Computed values

CaCu6Ga12 (R-3m)
functional: DFT-r2SCAN
unscreened Drude plasma energy: 4.89 eV
smallest principal value of unscreened ħω_p: 4.03 eV
ħω of the lowest plasmon: 14.06 eV
−Re(ε)/Im(ε) at a wavelength of 633 nm: 1.0
solar absorptance of an opaque sample: 21 %
visible transmittance T$_{vis}$ at a film thickness of 10 nm: 13 %

NbNi6Sb (Pmm2)
functional: DFT-r2SCAN
Sb 5p orbital occupancy per atom: 3.6
mean energy of the filled antimony 5p states measured from the Fermi level: -5.46 eV

PdNi$_3$TiHf$_2$As$_4$ (Pm)
functional: DFT-r2SCAN
mean Bader effective charge Q$_B$ of Hf: 1.68 e
mean Bader effective charge Q$_B$ of Ti: 1.47 e
mean Bader effective charge Q$_B$ of Ni: -0.18 e
mean Bader effective charge Q$_B$ of Pd: -0.60 e
mean Bader effective charge Q$_B$ of As: -0.92 e

VCrO$_4$ (Pmn2$_1$)
functional: r2SCAN+U
energy above hull (E$_{hull}$): 44 meV per atom
mass per unit volume: 4.65 g cm⁻³

Tl$_2$AgC$_2$O$_6$ (C2/m)
functional: DFT-r2SCAN
largest sphere-integrated spin magnetic moment: 0.25 Bohr magnetons

TiRu$_2$Si (P4/mmm), Mössbauer signal from 99Ru nuclei
functional: DFT-r2SCAN
Ru isomer shift relative to Ru metal: -0.31 mm/s
quadrupole coupling eQV_zz at the Ru site: -0.27 mm/s
principal component of the electric field gradient at the ruthenium site: -3.48 ×10²¹ V/m²
Ru quadrupolar asymmetry parameter η$_Q$: 0.54

PaNiNaSe$_3$ (Cmcm)
functional: DFT-r2SCAN
energy above hull (E$_{hull}$): 0.0 meV per atom
E$_{coh}$: 4.58 eV per atom
mass per unit volume: 6.56 g cm⁻³
formation energy per atom including spin-orbit coupling: -1.303 eV per atom

Al$_2$NiZr$_3$N (Fd$\bar{3}$m)
functional: DFT-r2SCAN
principal component of the electric field gradient at the zirconium site: -4.60 ×10²¹ V/m²
Zr quadrupolar asymmetry parameter η$_Q$: 0.30
unsigned quadrupole coupling constant (QCC) of Zr: 19.6 MHz
max. NQR freq. (Zr): 5.77 MHz
principal component of the electric field gradient at the nickel site: -2.17 ×10²¹ V/m²
Ni quadrupolar asymmetry parameter η$_Q$: 0.00

Mo$_3$V$_4$Nb (Pmmm)
functional: DFT-r2SCAN
theoretical band gap: 0.00 eV

Ni$_2$Sc$_3$Ge$_4$ (C2/m)
functional: DFT-r2SCAN
Fermi-level density of states: 0.37 per eV per atom

CuBa$_2$F$_6$ (I4/mmm)
functional: DFT-HSE06
theoretical band gap: 3.79 eV

AgPSe$_3$ (C2/m)
functional: r2SCAN+rVV10
effective mass of electrons: 0.76 mₑ

LiWMoO3(PO4)2 (Cm)
functional: r2SCAN+U shifted to the HSE06 gap
index of refraction for b-polarized light (589 nm): 1.96
refractive index at 589 nm for light polarized at 24° to a: 2.15
refractive index (589 nm, 36° from c): 2.25

MgFeAl$_6$Si$_2$O$_{18}$B$_2$ (Pmc2$_1$)
functional: r2SCAN+U
theoretical E$_g$ (direct): 3.27 eV

barite-type CrBaO$_4$
functional: r2SCAN shifted to the HSE06 gap
photon energy at which the direct absorption coefficient reaches 1 μm⁻¹: 4.41 eV
theoretical E$_{onset}$ − E$_g$: 0.02 eV
photon energy at which the direct absorption coefficient reaches 10 μm⁻¹: 4.47 eV
direct optical absorption coefficient α at λ = 589 nm: 0.00 per μm
ideal solar cell efficiency for a 0.5 μm thick absorber with direct absorption only: 0.0 %

Ag$_2$Pd$_5$Ta (I4/mmm)
functional: DFT-r2SCAN
Ta 5d projected DOS at the Fermi level (states/eV per Ta atom): 0.59
Pd 4d projected DOS at the Fermi level (states/eV per Pd atom): 0.18
Ag 4d projected DOS at the Fermi level (states/eV per Ag atom): 0.068

Cu$_5$Pt$_2$Ge (Pbam)
functional: DFT-r2SCAN
ρλ product along the least favorable axis: 14.8 ×10⁻¹⁶ Ω m²

Mo$_2$CaO$_4$ (Cmcm)
functional: r2SCAN+U
total magnetic moment per atom: 0.00 μB/atom

Fe$_3$CrSn$_2$P$_6$O$_{24}$ (R3)
functional: r2SCAN+U shifted to the HSE06 gap
static refractive index n(0): 1.87
high-frequency dielectric constant: 3.48
n(589 nm): 1.95
static electronic birefringence: 0.060
optical birefringence at 589 nm: 0.072
photon energy at which the direct absorption coefficient reaches 1 μm⁻¹: 2.41 eV

H$_5$As$_3$O$_{10}$ (P$\bar{1}$)
functional: r2SCAN+rVV10
shear modulus: 21.7 GPa
modulus of elasticity in tension: 53.0 GPa
Poisson's ratio: 0.22
mass per unit volume: 3.63 g cm⁻³
bulk modulus (K): 27.9 GPa
universal elastic anisotropy index: 3.8

MgEuGe (Pnma), Mössbauer signal from 151Eu nuclei
functional: DFT-r2SCAN
δ(Eu) relative to EuF$_3$: -8.5 mm/s
quadrupole coupling eQV_zz at the Eu site: 8.56 mm/s
principal component of the electric field gradient at the europium site: 6.81 ×10²¹ V/m²
Eu quadrupolar asymmetry parameter η$_Q$: 0.25

Sr2La3CoFe4O15 (R3m)
functional: DFT-HSE06
theoretical E$_g$ (direct): 0.43 eV

manganese iron indium carbide (MnFe2InC) (C2/m, No. 12)
functional: DFT-r2SCAN
formation enthalpy: 0.03 eV per atom

Ag3BrCl3 (P21/m)
functional: r2SCAN+rVV10
wavelength of the dip in R(λ): 550 nm
reflectivity at the dip wavelength: 4 %

AgTl$_4$F$_{12}$ (I4/mmm)
functional: DFT-r2SCAN
NN Tl–F separation: 2.18 angstrom
NN Ag–F separation: 2.59 angstrom

Pb3PoO4Br2 (Amm2)
functional: DFT-r2SCAN
energy above hull (E$_{hull}$): 0.0 meV per atom
E$_{coh}$: 3.71 eV per atom
mass per unit volume: 8.29 g cm⁻³
formation energy per atom including spin-orbit coupling: -1.102 eV per atom

GaIr$_2$Ti$_8$ (C2/m)
functional: DFT-r2SCAN
mean Bader effective charge Q$_B$ of Ti: 0.77 e
mean Bader effective charge Q$_B$ of Ir: -2.35 e
mean Bader effective charge Q$_B$ of Ga: -1.46 e

ScFeCo2C (P4/mmm)
functional: DFT-r2SCAN
interband imaginary permittivity ε″ at 0.5 eV: 56
interband imaginary permittivity ε″ at 0.75 eV: 47
interband imaginary permittivity ε″ at 1 eV: 28
interband imaginary permittivity ε″ at 1.25 eV: 28
interband imaginary permittivity ε″ at 1.5 eV: 19
interband imaginary permittivity ε″ at 2 eV: 20

MoTi$_2$Ba$_3$O$_9$ (C2/m)
functional: r2SCAN+U
elastic constant C$_{44}$: 103 GPa
elastic constant C$_{55}$: 106 GPa
elastic constant C$_{66}$: 101 GPa
elastic constant C$_{15}$: 5.7 GPa
elastic constant C$_{25}$: -9.2 GPa
elastic constant C$_{35}$: 6.9 GPa

CrVF6 (R-3)
functional: r2SCAN+U
B/G: 0.94
longitudinal elastic wave velocity (v$_l$): 5.05 km s⁻¹
S-wave velocity V$_S$: 3.35 km s⁻¹
Debye-averaged speed of sound: 3.66 km s⁻¹
Debye temp.: 477 K
κ$_{min}$: 1.2 W/(m K)

Cs2Ba2US6 (C2/m)
functional: r2SCAN+SOC
spin-splitting energy ΔE (VB): 0.00 meV
valence-band spin-splitting strength α$_v$: 0.00 eV Å
magnitude of the conduction-band spin splitting: 0.00 meV
spin-splitting coefficient α$_{CB}$: 0.00 eV Å

RbAuPSeS2 (C2/m)
functional: r2SCAN+rVV10
energy above hull (E$_{hull}$): 2 meV per atom
E$_{coh}$: 3.50 eV per atom
mass per unit volume: 4.90 g cm⁻³
formation energy per atom including spin-orbit coupling: -0.651 eV per atom